DFT (LDA) gives AlGa<sub>3</sub>N<sub>2</sub>PSb in Imm2, #44 (remark: doubtful: it includes the strain energy of another functional's geometry) a formation energy of -0.3 eV/atom.